Computed values

[r²SCAN with HSE06's shift] non-crystalline Hf₁₄.₄Ta₁₀.₈Y₇.₅O₆₇.₂ (remark: a learned potential made the glass): theoretical Tauc gap = 5.01 eV, refractive index at 633 nm = 2.103